Calculated properties

With DFT (PBEsol), we obtain for a neutral Pd vacancy (VPd) (site 4 of 5) in ZrPd14Sn [P4/mmm, #123] (32 atoms per supercell) a density of electronic states g(E) within roughly 0.4 eV on either side of the Fermi level of 0.987 states/eV per atom. With DFT-LDA, we obtain for HgMoNiIr [I4/mmm, #139] a density of electronic states g(E) within roughly 0.4 eV on either side of the Fermi level of 0.578 states/eV per atom and a HgMoIr2–HgMoNi2 mixing energy (P4/mmm endmembers as reference) of 9.655 meV/atom. Calculations on ordered Ge1.75Si1.25C [P1, #1] with DFT-LDA yield a density of electronic states g(E) within roughly 0.4 eV on either side of the Fermi level of 0.152 states/eV per atom. With hybrid DFT (HSE06), we obtain for a neutral Al vacancy (VAl) (6-fold site) in Sc3Cu2Al7 [C2/m, #12] (36 atoms per supercell) a density of electronic states g(E) within roughly 0.4 eV on either side of the Fermi level of 0.364 states/eV per atom. Calculations on neutral Sc on the Mg site (ScMg) (next to 10 Mg and 2 Sc) in Mg7Sc [I4/mmm, #139] (72 atoms per supercell) with DFT (PBEsol) yield a density of electronic states g(E) within roughly 0.4 eV on either side of the Fermi level of 0.586 states/eV per atom. With DFT (r2SCAN), we obtain for substitutional I on the Se site (ISe) in ordered Bi2Se0.5S0.5 [P-3m1, #164] (1 in every 6 substituted) a density of electronic states g(E) within roughly 0.4 eV on either side of the Fermi level of 0.420 states/eV per atom. With DFT (PBEsol), we obtain for Hf10Ge7 [P-31m, #162] a density of electronic states g(E) within roughly 0.4 eV on either side of the Fermi level of 0.540 states/eV per atom. Calculations on a neutral N interstitial (N_i) in Mg8Rh2Au [P-1, #2] (33 atoms per supercell) with DFT (PBEsol) yield a density of electronic states g(E) within roughly 0.4 eV on either side of the Fermi level of 0.335 states/eV per atom. With DFT (r2SCAN), we obtain for ZrNbB2 [C2, #5] a density of electronic states g(E) within roughly 0.4 eV on either side of the Fermi level of 0.375 states/eV per atom. Calculations on Zr substituting for Gd in Gd4Sb3 [I-43d] (1 in 16) with hybrid DFT (HSE06) yield a density of electronic states g(E) within roughly 0.4 eV on either side of the Fermi level of 0.343 states/eV per atom, a spin polarization around the Fermi energy of 47.64 %, a total magnetic moment per cell of 118 μB and a maximum site-projected spin moment of 7.489 μB. With DFT (r2SCAN), we obtain for CrMnNi4 [Amm2] (remark: doubtful) a density of electronic states g(E) within roughly 0.4 eV on either side of the Fermi level of 1.063 states/eV per atom, a spin polarization around the Fermi energy of -27.84 % and a maximum site-projected spin moment of 3.217 μB. With rVV10, we obtain for neutral interstitial In (In_i) in Ag6InSb [P4/mmm, #123] (32 atoms per supercell) a density of electronic states g(E) within roughly 0.4 eV on either side of the Fermi level of 0.283 states/eV per atom. Calculations on Pd6CuBi [P4/mmm, #123] with DFT (PBEsol) yield a density of electronic states g(E) within roughly 0.4 eV on either side of the Fermi level of 0.903 states/eV per atom. Calculations on neutral Zn on the Pt site (ZnPt) in Y2PtZn5 [P2_1/m, #11] (32 atoms per supercell) with SOGGA11 yield a density of electronic states g(E) within roughly 0.4 eV on either side of the Fermi level of 0.509 states/eV per atom. With DFT (r2SCAN), we obtain for Y4AsPSe2 [P2/m] a density of electronic states g(E) within roughly 0.4 eV on either side of the Fermi level of 0.312 states/eV per atom. Calculations on substitutional W on the Ti site (WTi) (site 1 of 4) in Ti8CN4 [P-4m2, #115] (1 in every 16 substituted) with DFT-LDA yield a density of electronic states g(E) within roughly 0.4 eV on either side of the Fermi level of 0.559 states/eV per atom.